With r²SCAN+rVV10, we obtain for a neutral Cd vacancy in CdZnSiO4 (I212121) (28-atom cell) a net spin magnetization integrated over the cell of 2 μB and a maximum spin magnetic moment on a single atom of 0.221 μB.

With SCAN, we obtain for a (11-20) slab of w-BN (film thickness 10.2 Å) (remark: doubtful: it includes the strain energy of another functional's geometry) a specific surface energy of 2.41 J m⁻².

With r2SCAN, we obtain for a (11-20) slab of ordered SnSe₀.₅Te₀.₅ (R-3m, no. 166) (film thickness 8.7 Å) a mean nearest-neighbor separation of 2.822 Å, a distance between the top and bottom atomic planes of the slab of 6.710 Å and a closest atom–atom distance of 2.764 Å.

With PET-OMat-S (machine-learned potential), we obtain for Al₂Ru₃Ti (P-3m1, no. 164) a polycrystalline transverse sound velocity of 3.368 km s⁻¹ and a Θ_D (elastic) of 465.5 K.

With SevenNet-0+D3(BJ) (machine-learned potential), we obtain for Mg(Na) (13-fold site) in BaNa₂Si₄ (Ima2, no. 46) (sublattice concentration 1/8) a ΔE_sub of 0.70 eV.

Calculations on the (11-20) surface of GeSi3 (P3m1) (3.9 Å film, hydrogen-capped) with PBEsol yield a surface energy γ relative to the bulk crystal and gas-phase H₂ of 0.211 J m⁻².

With PBE, we obtain for a (11-20) slab of Cr₂P₃W (P-6m2, no. 187) (film thickness 7.8 Å) (remark: doubtful) an electronic DOS in a window of about ±0.2 eV centered on the Fermi energy of 1.132 states/eV per atom.

Experimentally, AlAs (zincblende, F-43m) has a band gap of 2.15 eV (300 K, indirect). Calculations on wurtzite AlAs (P63mc) with PBE+D3(BJ) yield a theoretical maximum bandgap in the neighbourhood of the Fermi energy of 1.770 eV and a theoretical energy gap between occupied and unoccupied states of 1.770 eV.

Calculations on neutral V(N) (next to 2 In, 3 Sc and 1 Y) in InN₄Sc₂Y (C2/m, no. 12) (32-atom supercell, referenced to the pure elements) with PBE yield an E_form of 2.19 eV.

Calculations on Pt substituting for Ni (next to 2 Co, 9 Fe and 3 Ni) in CoNi2Fe3 (P3m1) (25% Pt) with TPSS yield an electronic DOS in a window of about ±0.4 eV centered on the Fermi energy of 0.759 states/eV per atom, a spin polarisation in the vicinity of the Fermi level of -58.53 %, a net spin magnetization integrated over the cell of 22.26 μB and a maximum spin magnetic moment on a single atom of 2.862 μB.

Calculations on a (100) slab of Si₄TaW (Cmmm, no. 65) (film thickness 6.9 Å) with PBEsol yield a specific surface energy of 2.48 J m⁻².

With PBE, we obtain for a (10-10) slab of hexagonal LiSbZn (P6₃mc, no. 186) (film thickness 15.5 Å) a specific surface energy of 0.71 J m⁻².

As measured, CaF2 (Fm-3m) has an ionisation energy of 11.96 eV (printed as work function, Fermi energy plus half the gap). Calculations on a (010) slab of PbCl2-type CaF₂ (film thickness 3.6 Å) with PBE yield an ionization potential (IP) of 9.23 eV.

Calculations on a (010) slab of HfN₂Nb (C2/m, no. 12) (film thickness 7.7 Å) with PET-MAD-S 1.6 (machine-learned potential) yield a specific surface energy of 2.81 J m⁻².

Calculations on P substituting for S in Cs2MnS2 (Ibam) (25% P) with PBEsol+U yield a net spin magnetization integrated over the cell of 9 μB and a maximum spin magnetic moment on a single atom of 4.029 μB.

With PBE, we obtain for ordered K₀.₂₅Na₀.₇₅Au₂ (P3m1, no. 156) an electronic DOS in a window of about ±0.4 eV centered on the Fermi energy of 0.240 states/eV per atom and a mixing energy relative to KAu₂ and NaAu₂ in the P63/mmc structure of 7.810 meV/atom.

With MACE-MPA-0 (machine-learned potential), we obtain for ScAl3O6 (R3) a G_VRH of 112.4 GPa, an isotropic Young's modulus in the Voigt–Reuss–Hill (VRH) scheme of 284.9 GPa, a maximum zone-centre vibrational frequency of the computational cell of 704.0 1/cm, a mixing energy relative to Sc₂O₃ and Al₂O₃ in the R-3c structure of 43.50 meV/atom, a Poisson's ratio from the Hill-averaged bulk and shear moduli of 0.268 and a longitudinal wave speed c_L in a polycrystal of 9.528 km s⁻¹.

Calculations on AgInTe₂ (R3m, no. 160) with PBEsol yield an electronic DOS in a window of about ±0.2 eV centered on the Fermi energy of 0.198 states/eV per atom.

Calculations on a (001) slab of MoTa₆ (C2/m, no. 12) (film thickness 14.5 Å) with PBEsol yield a specific surface energy of 3.06 J m⁻².

With PBEsol, we obtain for a (110) slab of As₂Nb (I4/mmm, no. 139) (film thickness 9.6 Å) a mean nearest-neighbor separation of 2.629 Å, a distance between the top and bottom atomic planes of the slab of 7.395 Å and a closest atom–atom distance of 2.543 Å.

With PBEsol, we obtain for neutral V(Ir) (site 1 of 2) in Ir₃Pa (P4/mmm, no. 123) (32-atom supercell at +2.4% (001) epitaxial strain) a mean radial shift ⟨Δr⟩ of the defect's first neighbours (negative if inward) of -0.019 Å and a maximum atomic displacement in the host lattice of 0.096 Å.

With LDA, we obtain for a (11-20) slab of As₂In₃P (P3m1, no. 156) (film thickness 6.5 Å) an ionization potential (IP) of 5.19 eV.

Calculations on W(Hf) in GaHf₂Sb₃ (P-4m2, no. 115) (25% W doping) with r2SCAN yield an electronic DOS in a window of about ±0.4 eV centered on the Fermi energy of 0.346 states/eV per atom.

With PBE, we obtain for ordered SnS₁.₅Se₀.₅ (R-3m, no. 166) a G_VRH of 23.22 GPa, an isotropic Young's modulus in the Voigt–Reuss–Hill (VRH) scheme of 57.13 GPa, a C11 of 68.60 GPa, a C12 of 19.08 GPa, a C13 of 16.41 GPa and a C33 of 76.75 GPa.

With PBEsol, we obtain for a (0001) slab of A7 Sb (film thickness 14.7 Å) a specific surface energy of 0.29 J m⁻².

With PBEsol, we obtain for Au₂InPd (P4/mmm, no. 123) a lattice parameter along the a axis of 4.060 Å, a unit-cell parameter c of 4.132 Å, a theoretical density of 15.00 g/cc, a mean nearest-neighbor separation of 2.871 Å and an average nearest-neighbor distance around In (CN = 12) of 2.888 Å.

With PET-OMat-S (machine-learned potential), we obtain for ordered Sc₀.₅In₀.₅N (C2/m, no. 12) a min. optical phonon freq. at Γ (imag. as negative) of 119.8 1/cm.

Calculations on Bi(Se) in GaInSeTe (P-6m2, no. 187) (25% Bi doping) with PBE+D3 (remark: doubtful) yield a net spin magnetization integrated over the cell of 0.187 μB and a maximum spin magnetic moment on a single atom of 0.159 μB.

With GLLB-SC, we obtain for ordered Zr₀.₅Ti₀.₅S₂ (P2₁2₁2, no. 18) a theoretical band-gap energy of 1.32 eV.

With MACE-MPA-0 (machine-learned potential), we obtain for Lu₂S₃ (R-3c, no. 167) an enthalpy of formation of -2.07 eV per atom.

Calculations on the (010) surface of VCrH (Cm) (7.2 Å film) with PBE (remark: doubtful) yield a distance between the top and bottom atomic planes of the slab of 5.641 Å and a closest atom–atom distance of 1.774 Å.

Calculations on neutral V(Cl) (next to 6 K) in ordered Cs₀.₂₅K₀.₇₅Cl (Pm-3m, no. 221) (32-atom supercell, referenced to the pure elements) with r2SCAN (remark: doubtful: it includes the strain energy of another functional's geometry) yield an E_form of 4.73 eV.